1. gaseous InF2(OH), name: difluoro(hydroxo)indium: G0W0@ωB97X-D3(BJ)//ωB97X-D3(BJ) ionization energy of occupied level 1, counted from the highest, degenerate levels grouped 12.5 eV
2. gaseous CrCp(NH2), name: amido(cyclopentadienyl)chromium: G0W0@ωB97X-D3(BJ)//ωB97X-D3(BJ) (remark: not checked against measurements) ionization energy of occupied level 1, counted from the highest, degenerate levels grouped 7.1 eV, ionization energy of occupied level 2, counted from the highest, degenerate levels grouped 7.9 eV, ionization energy of occupied level 3, counted from the highest, degenerate levels grouped 8.7 eV, ionization energy of occupied level 4, counted from the highest, degenerate levels grouped 8.9 eV, ionization energy of occupied level 5, counted from the highest, degenerate levels grouped 8.9 eV, ionization energy of occupied level 6, counted from the highest, degenerate levels grouped 9.3 eV
3. gaseous Ge(CH2SiMe3)Cl3, name: trichloro(trimethylsilylmethyl)germane: G0W0@ωB97X-D3(BJ)//ωB97X-D3(BJ) ionization energy of occupied level 1, counted from the highest, degenerate levels grouped 10.9 eV, ionization energy of occupied level 2, counted from the highest, degenerate levels grouped 11.3 eV, ionization energy of occupied level 3, counted from the highest, degenerate levels grouped 11.7 eV, ionization energy of occupied level 4, counted from the highest, degenerate levels grouped 12.1 eV, ionization energy of occupied level 5, counted from the highest, degenerate levels grouped 12.3 eV, ionization energy of occupied level 6, counted from the highest, degenerate levels grouped 13.6 eV
4. gaseous ZrF(NH2), name: amidofluorozirconium: G0W0@ωB97X-D3(BJ)//ωB97X-D3(BJ) (remark: not checked against measurements; a ground state's spin is unsure) ionization energy of occupied level 1, counted from the highest, degenerate levels grouped 6.7 eV, ionization energy of occupied level 2, counted from the highest, degenerate levels grouped 7.0 eV, ionization energy of occupied level 3, counted from the highest, degenerate levels grouped 10.1 eV, ionization energy of occupied level 4, counted from the highest, degenerate levels grouped 12.9 eV, ionization energy of occupied level 5, counted from the highest, degenerate levels grouped 14.2 eV, ionization energy of occupied level 6, counted from the highest, degenerate levels grouped 14.6 eV
5. gaseous Ir(chd), name: (1,3-cyclohexadiene)iridium: G0W0@ωB97X-D3(BJ)//ωB97X-D3(BJ) (remark: not checked against measurements) ionization energy of occupied level 1, counted from the highest, degenerate levels grouped 6.1 eV, ionization energy of occupied level 2, counted from the highest, degenerate levels grouped 7.4 eV, ionization energy of occupied level 3, counted from the highest, degenerate levels grouped 7.6 eV, ionization energy of occupied level 4, counted from the highest, degenerate levels grouped 7.9 eV, ionization energy of occupied level 5, counted from the highest, degenerate levels grouped 8.1 eV, ionization energy of occupied level 6, counted from the highest, degenerate levels grouped 8.4 eV
6. gaseous Ru(Me-amd)2, name: bis(N,N'-dimethylacetamidinato)ruthenium: G0W0@ωB97X-D3(BJ)//ωB97X-D3(BJ) (remark: not checked against measurements) ionization energy of occupied level 1, counted from the highest, degenerate levels grouped 6.3 eV, ionization energy of occupied level 2, counted from the highest, degenerate levels grouped 6.8 eV, ionization energy of occupied level 3, counted from the highest, degenerate levels grouped 6.8 eV, ionization energy of occupied level 4, counted from the highest, degenerate levels grouped 7.1 eV, ionization energy of occupied level 5, counted from the highest, degenerate levels grouped 7.4 eV, ionization energy of occupied level 6, counted from the highest, degenerate levels grouped 7.6 eV
7. gaseous NHEt, name: ethylaminyl radical: G0W0@ωB97X-D3(BJ)//ωB97X-D3(BJ) (remark: not checked against measurements) ionization energy of occupied level 1, counted from the highest, degenerate levels grouped 10.6 eV, ionization energy of occupied level 2, counted from the highest, degenerate levels grouped 11.3 eV, ionization energy of occupied level 3, counted from the highest, degenerate levels grouped 13.1 eV, ionization energy of occupied level 4, counted from the highest, degenerate levels grouped 13.5 eV, ionization energy of occupied level 5, counted from the highest, degenerate levels grouped 13.5 eV, ionization energy of occupied level 6, counted from the highest, degenerate levels grouped 13.9 eV
8. gaseous VCl3(NiPr2), name: trichloro(diisopropylamido)vanadium: G0W0@ωB97X-D3(BJ)//ωB97X-D3(BJ) (remark: not checked against measurements) ionization energy of occupied level 1, counted from the highest, degenerate levels grouped 9.0 eV, ionization energy of occupied level 2, counted from the highest, degenerate levels grouped 9.5 eV, ionization energy of occupied level 3, counted from the highest, degenerate levels grouped 9.8 eV, ionization energy of occupied level 4, counted from the highest, degenerate levels grouped 10.9 eV, ionization energy of occupied level 5, counted from the highest, degenerate levels grouped 11.2 eV, ionization energy of occupied level 6, counted from the highest, degenerate levels grouped 11.6 eV
9. gaseous PtCl2(CO), name: carbonyldichloroplatinum: G0W0@ωB97X-D3(BJ)//ωB97X-D3(BJ) (remark: not checked against measurements) ionization energy of occupied level 1, counted from the highest, degenerate levels grouped 10.0 eV, ionization energy of occupied level 2, counted from the highest, degenerate levels grouped 10.5 eV, ionization energy of occupied level 3, counted from the highest, degenerate levels grouped 11.3 eV, ionization energy of occupied level 4, counted from the highest, degenerate levels grouped 11.8 eV, ionization energy of occupied level 5, counted from the highest, degenerate levels grouped 12.1 eV, ionization energy of occupied level 6, counted from the highest, degenerate levels grouped 12.7 eV
10. gaseous TiCp(NH2)2, name: diamido(cyclopentadienyl)titanium: G0W0@ωB97X-D3(BJ)//ωB97X-D3(BJ) (remark: not checked against measurements) ionization energy of occupied level 1, counted from the highest, degenerate levels grouped 6.5 eV, ionization energy of occupied level 2, counted from the highest, degenerate levels grouped 9.0 eV, ionization energy of occupied level 3, counted from the highest, degenerate levels grouped 9.2 eV, ionization energy of occupied level 4, counted from the highest, degenerate levels grouped 12.2 eV, ionization energy of occupied level 5, counted from the highest, degenerate levels grouped 12.2 eV, ionization energy of occupied level 6, counted from the highest, degenerate levels grouped 13.1 eV
11. gaseous SiH(NMe2)2, name: bis(dimethylamido)hydridosilicon: G0W0@ωB97X-D3(BJ)//ωB97X-D3(BJ) (remark: not checked against measurements) ionization energy of occupied level 1, counted from the highest, degenerate levels grouped 7.0 eV, ionization energy of occupied level 2, counted from the highest, degenerate levels grouped 8.5 eV, ionization energy of occupied level 3, counted from the highest, degenerate levels grouped 8.7 eV, ionization energy of occupied level 4, counted from the highest, degenerate levels grouped 9.0 eV, ionization energy of occupied level 5, counted from the highest, degenerate levels grouped 9.7 eV, ionization energy of occupied level 6, counted from the highest, degenerate levels grouped 12.0 eV
12. gaseous PbH3, name: lead trihydride: G0W0@ωB97X-D3(BJ)//ωB97X-D3(BJ) (remark: not checked against measurements) ionization energy of occupied level 1, counted from the highest, degenerate levels grouped 8.4 eV, ionization energy of occupied level 2, counted from the highest, degenerate levels grouped 11.2 eV, ionization energy of occupied level 3, counted from the highest, degenerate levels grouped 11.7 eV, ionization energy of occupied level 4, counted from the highest, degenerate levels grouped 17.2 eV, ionization energy of occupied level 5, counted from the highest, degenerate levels grouped 17.9 eV
13. gaseous GaH(OH), name: hydrido(hydroxo)gallium: G0W0@ωB97X-D3(BJ)//ωB97X-D3(BJ) (remark: not checked against measurements) ionization energy of occupied level 1, counted from the highest, degenerate levels grouped 8.3 eV, ionization energy of occupied level 2, counted from the highest, degenerate levels grouped 11.7 eV, ionization energy of occupied level 3, counted from the highest, degenerate levels grouped 11.7 eV, ionization energy of occupied level 4, counted from the highest, degenerate levels grouped 12.5 eV, ionization energy of occupied level 5, counted from the highest, degenerate levels grouped 13.2 eV, ionization energy of occupied level 6, counted from the highest, degenerate levels grouped 14.0 eV
14. gaseous CoCp(N2), name: (cyclopentadienyl)(dinitrogen)cobalt: G0W0@ωB97X-D3(BJ)//ωB97X-D3(BJ) (remark: not checked against measurements) ionization energy of occupied level 1, counted from the highest, degenerate levels grouped 7.0 eV, ionization energy of occupied level 2, counted from the highest, degenerate levels grouped 7.4 eV, ionization energy of occupied level 3, counted from the highest, degenerate levels grouped 7.4 eV, ionization energy of occupied level 4, counted from the highest, degenerate levels grouped 7.8 eV, ionization energy of occupied level 5, counted from the highest, degenerate levels grouped 8.5 eV, ionization energy of occupied level 6, counted from the highest, degenerate levels grouped 8.7 eV